compound	case	method	remark	⁶⁹Ga isotropic hyperfine coupling [MHz]	⁶⁹Ga anisotropic hyperfine parameter b (A∥ = a + 2b) [MHz]
wurtzite gallium mononitride	Ni dopant on a Ga site (Ni<sub>Ga</sub>), charge 0, spin 3/2, about C3v symmetry, nucleus: Ga with 4 N at 1.95 Å, 5.18 Å from the atom with the most spin	PBEsol on HSE06 geometries	the isotropic part lacks core polarization	-1.48	0.02